Crystal  Symmetry  Case  Theory  Remark  Result
Co3Fe2Cl12  P-31m, no. 162  -  r2SCAN+U  -  net magnetic moment 0.06 μB per atom
NaSeCN  Pnma, no. 62  -  DFT (PBE)  -  net magnetic moment 0.00 μB per atom
Gd2CO  I41/amd, no. 141  -  DFT (r2SCAN)  -  net magnetic moment 3.50 μB per atom
ordered Mg0.5Zn0.5P2  P21/c, no. 14  -  DD-RSH-CAM with spin-orbit coupling  -  calculated excess of the least direct gap over the band gap by DD-RSH-CAM 0.01 eV
CsBaCrF5  I4/mmm, no. 139  -  r2SCAN+U+rVV10  -  largest atomic moment 2.85 μB; magnetisation 0.00 T; lead of parallel spins over the best other order -86.9 meV per magnetic atom
Fe2Ge  Cmcm, no. 63  -  DFT (r2SCAN)  the magnetic order is undecided  net magnetic moment 0.00 μB per atom
Na4Bi2O5  P-3m1, no. 164  -  DFT (r2SCAN)  -  density 5.26 g/cm³; energy above competing phases 155 meV/atom; cohesive energy 3.48 eV/atom
Al3CrO6  R3, no. 146  -  DFT (PBE)  -  largest atomic moment 2.37 μB; magnetisation 0.00 T; lead of parallel spins over the best other order -3 meV per magnetic atom
HfCuAl  Cmcm  -  DFT (r2SCAN)  -  formation energy -0.40 eV per atom
KAgAc2Se4  R-3m, no. 166  -  DFT (r2SCAN)  -  density 6.11 g/cm³
CdMnCl4  Fdd2, no. 43  -  r2SCAN+U  -  density 3.59 g/cm³; energy above competing phases 21 meV/atom
CeIrAl4Si2  P4/mmm, no. 123  -  DFT (PBE)  -  volume 18.0 Å³ per atom
BaGa2Se4  Cccm  -  HSEsol  -  calculated band gap 2.76 eV
BeCr6GeO12  R3c, no. 161  -  r2SCAN+U  -  calculated band gap 2.77 eV
NaTi2O4  P1, no. 1  -  DFT (r2SCAN)  the magnetic order is undecided  net magnetic moment 0.14 μB per atom
TiNiSi-type LaPtSn  Pnma  -  r2SCAN+rVV10  -  shear modulus 39 GPa; Young's modulus 103 GPa
Ni2CoSiS4  C2, no. 5  -  DFT (r2SCAN)  -  volume 16.8 Å³ per atom
VOF (vanadium(III) oxyfluoride)  Pmn21, no. 31  -  hybrid DFT (HSE06)  -  calculated band gap 2.21 eV
FeGaCrO6  I212121  -  DFT (PBE)  -  largest atomic moment 3.25 μB; magnetisation 0.00 T; lead of parallel spins over the best other order -23.5 meV per magnetic atom
LaRhTe  F-43m, no. 216  -  DFT (PBE)  -  calculated least direct gap 0.74 eV
CuGe2P3  Cc, no. 9  -  DFT (r2SCAN)  -  net magnetic moment 0.00 μB per atom
AsO2Cl3  P21, no. 4  -  r2SCAN+D4  -  volume 22.2 Å³ per atom
ScWC2  P63/mmc, no. 194  -  DFT (PBE)  -  volume 11.1 Å³ per atom
KVO2  I-42d, no. 122  -  DFT (PBEsol)  -  volume 15.2 Å³ per atom
Fe4F13  Cm, no. 8  -  PBE+U  -  largest atomic moment 4.02 μB; magnetisation 0.05 T; lead of parallel spins over the best other order -133 meV per magnetic atom
Pd3Au2  C2/m, no. 12  -  r2SCAN+rVV10  -  formation energy -0.08 eV per atom
Ba9Pd  Immm, no. 71  -  DFT (r2SCAN)  -  largest atomic moment 0.23 μB; magnetisation 0.02 T; size of the spin polarisation at Fermi level 11 %; lead of parallel spins over the best other order 348 meV per magnetic atom
Lu2TeO6 (lutetium tellurate)  P212121, no. 19  -  DFT (r2SCAN)  -  formation energy -2.74 eV per atom
VTcCl6  P1, no. 1  -  r2SCAN+rVV10  -  largest atomic moment 2.07 μB; magnetisation 0.00 T; lead of parallel spins over the best other order -151 meV per magnetic atom
CdNiVO4  Imma, no. 74  transition: Curie  r2SCAN fit to orders, mean field  -  mean-field Curie temperature by the fit to orders 107 K
Li3TaO4 (lithium orthotantalate)  C2/m, no. 12  -  DFT (r2SCAN)  -  net magnetic moment 0.00 μB per atom
cobalt blue (CoAl2O4)  -  -  DFT (PBE)  -  volume 9.7 Å³ per atom